Calculated properties

- hexagonal ZnWN₂ in P6₃/mmc, No. 194: the study of doping limits (r²SCAN, against HSE06's band edges) n-type doping limit below the conduction band minimum 1.20 eV, p-type doping limit relative to the valence band maximum -1.06 eV, higher of the two doping limits, each measured into the gap from its band edge 1.20 eV
- monoclinic RbLiCdO₂ in C2/m, No. 12: the study of doping limits (r²SCAN, against HSE06's band edges) n-type doping limit below the conduction band minimum 0.193 eV, p-type doping limit relative to the valence band maximum 0.60 eV
- cubic Zn₃BeTe₄ in P4̄3m, No. 215: the study of doping limits (r²SCAN+rVV10, against HSE06's band edges) n-type doping limit below the conduction band minimum 1.06 eV, p-type doping limit relative to the valence band maximum -0.69 eV, lower of the two doping limits, each measured into the gap from its band edge -0.69 eV
- monoclinic Ag₂Ga₂Te₃Se in C2, No. 5: the study of doping limits (r²SCAN+rVV10, against HSE06's band edges) n-type doping limit below the conduction band minimum 0.483 eV, p-type doping limit relative to the valence band maximum -0.20 eV
- tetragonal Ag₂BeSiS₄ in I4̄, No. 82: the study of doping limits (r²SCAN, against HSE06's band edges) n-type doping limit below the conduction band minimum 1.67 eV, p-type doping limit relative to the valence band maximum 0.20 eV, lower of the two doping limits, each measured into the gap from its band edge 0.20 eV
- tetragonal AgInGeSe₄ in I4̄, No. 82: the study of doping limits (r²SCAN+rVV10, against HSE06's band edges) n-type doping limit below the conduction band minimum 0.19 eV, p-type doping limit relative to the valence band maximum 0.33 eV
- LiAl2Te3I in Cm: the study of doping limits (r²SCAN+rVV10, against HSE06's band edges) n-type doping limit below the conduction band minimum 1.01 eV, p-type doping limit relative to the valence band maximum 0.38 eV
- trigonal BaSrV₄N₈ in P3̄1m, No. 162: the study of doping limits (r²SCAN, against HSE06's band edges) n-type doping limit below the conduction band minimum -0.55 eV, p-type doping limit relative to the valence band maximum 0.79 eV, higher of the two doping limits, each measured into the gap from its band edge 0.79 eV
- tetragonal MgHgSi₂P₄ in I4̄, No. 82: the study of doping limits (r²SCAN, against HSE06's band edges) n-type doping limit below the conduction band minimum 0.20 eV, p-type doping limit relative to the valence band maximum 0.53 eV
- Zn4TeSe3 in R3m: the study of doping limits (r²SCAN+rVV10, against HSE06's band edges) n-type doping limit below the conduction band minimum -0.09 eV, p-type doping limit relative to the valence band maximum -0.86 eV
- HgZn3Te4 in P-43m: the study of doping limits (r²SCAN+rVV10, against HSE06's band edges) n-type doping limit below the conduction band minimum 0.40 eV, p-type doping limit relative to the valence band maximum -0.44 eV, lower of the two doping limits, each measured into the gap from its band edge -0.44 eV
- beta-GeS2 in P21/c: the study of doping limits (r²SCAN+rVV10, against HSE06's band edges) n-type doping limit below the conduction band minimum 0.014 eV, p-type doping limit relative to the valence band maximum 0.22 eV
- enargite Cu₃AsS₄: the study of doping limits (r²SCAN, against HSE06's band edges) n-type doping limit below the conduction band minimum 0.355 eV, p-type doping limit relative to the valence band maximum -1.14 eV
- orthorhombic CuRhSnS₄ in Imma, No. 74: the study of doping limits (r²SCAN+rVV10, against HSE06's band edges) n-type doping limit below the conduction band minimum 0.00 eV, p-type doping limit relative to the valence band maximum 0.26 eV
- spinel magnesium thioaluminate: the study of doping limits (r²SCAN, against HSE06's band edges) n-type doping limit below the conduction band minimum 0.18 eV, p-type doping limit relative to the valence band maximum 1.51 eV, higher of the two doping limits, each measured into the gap from its band edge 1.51 eV
- orthorhombic Dy₂HfO₅ in Cmcm, No. 63: the study of doping limits (r²SCAN, against HSE06's band edges) n-type doping limit below the conduction band minimum 0.47 eV, p-type doping limit relative to the valence band maximum 1.96 eV
- trigonal Bi₂Mg₄O₉ in P3̄c1, No. 165: the study of doping limits (r²SCAN+rVV10, against HSE06's band edges) n-type doping limit below the conduction band minimum -0.61 eV, p-type doping limit relative to the valence band maximum 1.40 eV
- cubic GeSi₇ in P4̄3m, No. 215: the study of doping limits (r²SCAN+rVV10, against HSE06's band edges) n-type doping limit below the conduction band minimum -1.33 eV, p-type doping limit relative to the valence band maximum -1.44 eV, lower of the two doping limits, each measured into the gap from its band edge -1.44 eV
- Zn2SnSiN4 in Pmn21: the study of doping limits (r²SCAN, against HSE06's band edges) n-type doping limit below the conduction band minimum 0.18 eV, p-type doping limit relative to the valence band maximum 0.79 eV
- tetragonal CuCd₂InS₄ in I4̄2m, No. 121: the study of doping limits (r²SCAN, against HSE06's band edges) n-type doping limit below the conduction band minimum -0.05 eV, p-type doping limit relative to the valence band maximum 0.57 eV, lower of the two doping limits, each measured into the gap from its band edge -0.05 eV
- hexagonal LuGaO₃ in P6₃cm, No. 185: the study of doping limits (r²SCAN, against HSE06's band edges) n-type doping limit below the conduction band minimum -0.33 eV, p-type doping limit relative to the valence band maximum 1.34 eV
- BaCu2SnS4 in I222: the study of doping limits (r²SCAN, against HSE06's band edges) n-type doping limit below the conduction band minimum 1.21 eV
- Tb2SeF4 in R-3m: the study of doping limits (r²SCAN, against HSE06's band edges) n-type doping limit below the conduction band minimum 0.79 eV, p-type doping limit relative to the valence band maximum 0.96 eV
- monoclinic Mg₂Si₂Sb₃P in C2, No. 5: the study of doping limits (r²SCAN, against HSE06's band edges) n-type doping limit below the conduction band minimum 0.19 eV, p-type doping limit relative to the valence band maximum 0.04 eV, higher of the two doping limits, each measured into the gap from its band edge 0.19 eV
- Ge4Se3S in Pmn21: the study of doping limits (r²SCAN, against HSE06's band edges) n-type doping limit below the conduction band minimum 0.933 eV, p-type doping limit relative to the valence band maximum -0.23 eV
- NaInTe2 in I4/mcm: the study of doping limits (r²SCAN, against HSE06's band edges) n-type doping limit below the conduction band minimum 0.50 eV
- monoclinic Sr₃Ga₂As₄ in C2/c, No. 15: the study of doping limits (r²SCAN+rVV10, against HSE06's band edges) n-type doping limit below the conduction band minimum 0.07 eV, p-type doping limit relative to the valence band maximum -0.56 eV
- Zn2Sn2As3P in C2: the study of doping limits (r²SCAN+rVV10, against HSE06's band edges) n-type doping limit below the conduction band minimum -0.10 eV, p-type doping limit relative to the valence band maximum -0.15 eV
- orthorhombic CuHg₂InS₄ in Pmn2₁, No. 31: the study of doping limits (r²SCAN, against HSE06's band edges) n-type doping limit below the conduction band minimum -0.23 eV, p-type doping limit relative to the valence band maximum 0.44 eV
- defect chalcopyrite mercury thiogallate in I4̄, No. 82: the study of doping limits (r²SCAN+rVV10, against HSE06's band edges) n-type doping limit below the conduction band minimum 0.26 eV
- orthorhombic CuSbS in Pnma, No. 62: the study of doping limits (r²SCAN, against HSE06's band edges) n-type doping limit below the conduction band minimum -0.05 eV, p-type doping limit relative to the valence band maximum -0.81 eV, lower of the two doping limits, each measured into the gap from its band edge -0.81 eV
- orthorhombic calcium scandate in Pnma, No. 62: the study of doping limits (r²SCAN, against HSE06's band edges) n-type doping limit below the conduction band minimum -0.02 eV, p-type doping limit relative to the valence band maximum 0.65 eV